Calculated properties

According to r2SCAN+rVV10 with HSE06 band edges, 1L-phosphorene/1L-ZrNCl (remark: this method failed a lab check: barrier for holes) has a hole barrier from the lower sheet into the upper of -2.01 eV.
According to r2SCAN+rVV10 with HSE06 band edges, 1L-HgI2/1L-WS2 (remark: this method failed a lab check: barrier for holes) has a hole barrier from the lower sheet into the upper of 0.593 eV.